According to a collision-limit estimate on PBE0-D3(BJ), the gas-phase reaction Os(CO)5 → Os(CO)4 + CO (remark: not checked against measurements) has a log10 k∞ (s⁻¹), upper bound, 200 °C of -3.2, a log10 k∞ (s⁻¹), upper bound, 300 °C of 0.5 and a log10 k∞ (s⁻¹), upper bound, 400 °C of 3.1.
According to a collision-limit estimate on r2SCAN-D4//PBE0-D3(BJ), the gas-phase reaction B(SiMe3)Cl2 → BCl2 + SiMe3 (remark: not checked against measurements) has a log10 k∞ (s⁻¹), upper bound, 200 °C of -19.2, a log10 k∞ (s⁻¹), upper bound, 300 °C of -12.7 and a log10 k∞ (s⁻¹), upper bound, 400 °C of -8.1.
According to a collision-limit estimate on ωB97M(2)//PBE0-D3(BJ), the gas-phase reaction SnH3(SiH3) → SnH2(SiH3) + H (remark: not checked against measurements) has a log10 k∞ (s⁻¹), upper bound, 200 °C of -17.2, a log10 k∞ (s⁻¹), upper bound, 300 °C of -11.2 and a log10 k∞ (s⁻¹), upper bound, 400 °C of -7.0.
According to a collision-limit estimate on r2SCAN-D4//PBE0-D3(BJ), the gas-phase reaction Hf(NMe2)(OMe)3 → Hf(OMe)3 + NMe2 (remark: not checked against measurements) has a log10 k∞ (s⁻¹), upper bound, 200 °C of -17.8, a log10 k∞ (s⁻¹), upper bound, 300 °C of -11.1 and a log10 k∞ (s⁻¹), upper bound, 400 °C of -6.4.
According to a collision-limit estimate on PBE0-D3(BJ), the gas-phase reaction [Hf(OH)4]2 → 2 Hf(OH)4 (remark: not checked against measurements) has a log10 k∞ (s⁻¹), upper bound, 200 °C of 6.4, a log10 k∞ (s⁻¹), upper bound, 300 °C of 9.0 and a log10 k∞ (s⁻¹), upper bound, 400 °C of 10.9.
At the a collision-limit estimate on PBE0-D3(BJ) level, the gas-phase reaction GeH3(NMe2) → GeH3 + NMe2 (remark: not checked against measurements) shows a log10 k∞ (s⁻¹), upper bound, 200 °C of -12.3, a log10 k∞ (s⁻¹), upper bound, 300 °C of -7.0 and a log10 k∞ (s⁻¹), upper bound, 400 °C of -3.2.
At the a collision-limit estimate on ωB97M-V//PBE0-D3(BJ) level, the gas-phase reaction InCl3(py) → InCl3 + pyridine (py: pyridine) (remark: not checked against measurements) shows a log10 k∞ (s⁻¹), upper bound, 200 °C of 2.9, a log10 k∞ (s⁻¹), upper bound, 300 °C of 5.5 and a log10 k∞ (s⁻¹), upper bound, 400 °C of 7.4.
According to a collision-limit estimate on r2SCAN-D4//PBE0-D3(BJ), the gas-phase reaction IrCp(C2H4)2 → Ir(C2H4)2 + Cp (remark: not checked against measurements) has a log10 k∞ (s⁻¹), upper bound, 200 °C of -16.7, a log10 k∞ (s⁻¹), upper bound, 300 °C of -10.2 and a log10 k∞ (s⁻¹), upper bound, 400 °C of -5.7.
According to a collision-limit estimate on PBE0-D3(BJ), the gas-phase reaction SnCl4 → SnCl3 + Cl (remark: not checked against measurements) has a log10 k∞ (s⁻¹), upper bound, 200 °C of -19.9, a log10 k∞ (s⁻¹), upper bound, 300 °C of -13.4 and a log10 k∞ (s⁻¹), upper bound, 400 °C of -8.8.
At the a collision-limit estimate on ωB97M(2)//PBE0-D3(BJ) level, the gas-phase reaction Si(OMe)3(OCH2CF3) → Si(OMe)3 + OCH2CF3 (remark: not checked against measurements) shows a log10 k∞ (s⁻¹), upper bound, 200 °C of -38.3, a log10 k∞ (s⁻¹), upper bound, 300 °C of -28.0 and a log10 k∞ (s⁻¹), upper bound, 400 °C of -20.8.
According to a collision-limit estimate on r2SCAN-D4//PBE0-D3(BJ), the gas-phase reaction Pt(dmamp)2 → Pt(dmamp) + dmamp (dmamp: 1-dimethylamino-2-methyl-2-propoxo) (remark: not checked against measurements) has a log10 k∞ (s⁻¹), upper bound, 200 °C of -30.4, a log10 k∞ (s⁻¹), upper bound, 300 °C of -21.0 and a log10 k∞ (s⁻¹), upper bound, 400 °C of -14.4.
At the a collision-limit estimate on ωB97M(2)//PBE0-D3(BJ) level, the gas-phase reaction Ru(PF3)4 → Ru(PF3)3 + PF3 (remark: not checked against measurements; a ground state's spin is unsure) shows a log10 k∞ (s⁻¹), upper bound, 200 °C of -1.6, a log10 k∞ (s⁻¹), upper bound, 300 °C of 2.0 and a log10 k∞ (s⁻¹), upper bound, 400 °C of 4.6.
According to a collision-limit estimate on r2SCAN-D4//PBE0-D3(BJ), the gas-phase reaction Co(CO)2(NO)(PEt3) → Co(CO)(NO)(PEt3) + CO (remark: not checked against measurements; the functionals disagree widely; the program warned about an electronic state) has a log10 k∞ (s⁻¹), upper bound, 200 °C of -4.9, a log10 k∞ (s⁻¹), upper bound, 300 °C of -0.8 and a log10 k∞ (s⁻¹), upper bound, 400 °C of 2.1.
According to a collision-limit estimate on r2SCAN-D4//PBE0-D3(BJ), the gas-phase reaction BI2 → BI + I (remark: not checked against measurements) has a log10 k∞ (s⁻¹), upper bound, 200 °C of -11.6, a log10 k∞ (s⁻¹), upper bound, 300 °C of -7.0 and a log10 k∞ (s⁻¹), upper bound, 400 °C of -3.7.
According to a collision-limit estimate on ωB97M-V//PBE0-D3(BJ), the gas-phase reaction B(OiPr)3 → B(OiPr)2 + OiPr (remark: not checked against measurements) has a log10 k∞ (s⁻¹), upper bound, 200 °C of -42.2, a log10 k∞ (s⁻¹), upper bound, 300 °C of -31.1 and a log10 k∞ (s⁻¹), upper bound, 400 °C of -23.3.
At the a collision-limit estimate on ωB97M-V//PBE0-D3(BJ) level, the gas-phase reaction Ge(iPr-amd)2 → Ge(iPr-amd) + iPr-amd (iPr-amd: N,N'-diisopropylacetamidinato) (remark: not checked against measurements) shows a log10 k∞ (s⁻¹), upper bound, 200 °C of -10.3, a log10 k∞ (s⁻¹), upper bound, 300 °C of -4.6 and a log10 k∞ (s⁻¹), upper bound, 400 °C of -0.6.
At the a collision-limit estimate on CCSD(T)//PBE0-D3(BJ) level, the gas-phase reaction ScCl3(AsH3) → ScCl3 + AsH3 (remark: not checked against measurements) shows a log10 k∞ (s⁻¹), upper bound, 200 °C of 8.1, a log10 k∞ (s⁻¹), upper bound, 300 °C of 9.6 and a log10 k∞ (s⁻¹), upper bound, 400 °C of 10.7.
At the a collision-limit estimate on PBE0-D3(BJ) level, the gas-phase reaction [BaF2]2 → 2 BaF2 (remark: not checked against measurements) shows a log10 k∞ (s⁻¹), upper bound, 200 °C of -5.6, a log10 k∞ (s⁻¹), upper bound, 300 °C of -1.4 and a log10 k∞ (s⁻¹), upper bound, 400 °C of 1.5.
At the a collision-limit estimate on r2SCAN-D4//PBE0-D3(BJ) level, the gas-phase reaction [GaH2F]2 → 2 GaH2F (remark: not checked against measurements) shows a log10 k∞ (s⁻¹), upper bound, 200 °C of -0.1, a log10 k∞ (s⁻¹), upper bound, 300 °C of 3.1 and a log10 k∞ (s⁻¹), upper bound, 400 °C of 5.3.
At the a collision-limit estimate on r2SCAN-D4//PBE0-D3(BJ) level, the gas-phase reaction BCl(OH)2 → BCl(OH) + OH (remark: not checked against measurements) shows a log10 k∞ (s⁻¹), upper bound, 200 °C of -46.3, a log10 k∞ (s⁻¹), upper bound, 300 °C of -34.9 and a log10 k∞ (s⁻¹), upper bound, 400 °C of -27.0.
According to a collision-limit estimate on CCSD(T)//PBE0-D3(BJ), the gas-phase reaction RuCp(allyl)(CO) → RuCp(CO) + allyl (remark: not checked against measurements; the program warned about an electronic state) has a log10 k∞ (s⁻¹), upper bound, 200 °C of -21.2, a log10 k∞ (s⁻¹), upper bound, 300 °C of -13.9 and a log10 k∞ (s⁻¹), upper bound, 400 °C of -8.8.
At the a collision-limit estimate on ωB97M(2)//PBE0-D3(BJ) level, the gas-phase reaction AlCl → Al + Cl (remark: not checked against measurements) shows a log10 k∞ (s⁻¹), upper bound, 200 °C of -40.8, a log10 k∞ (s⁻¹), upper bound, 300 °C of -31.0 and a log10 k∞ (s⁻¹), upper bound, 400 °C of -24.1.
At the a collision-limit estimate on PBE0-D3(BJ) level, the gas-phase reaction Mg(C5Me5)2 → Mg(C5Me5) + C5Me5 (remark: not checked against measurements) shows a log10 k∞ (s⁻¹), upper bound, 200 °C of -11.9, a log10 k∞ (s⁻¹), upper bound, 300 °C of -6.0 and a log10 k∞ (s⁻¹), upper bound, 400 °C of -1.9.
At the a collision-limit estimate on ωB97M-V//PBE0-D3(BJ) level, the gas-phase reaction GaF3(NH2Me) → GaF3 + MeNH2 (remark: not checked against measurements) shows a log10 k∞ (s⁻¹), upper bound, 200 °C of -0.6, a log10 k∞ (s⁻¹), upper bound, 300 °C of 2.6 and a log10 k∞ (s⁻¹), upper bound, 400 °C of 4.8.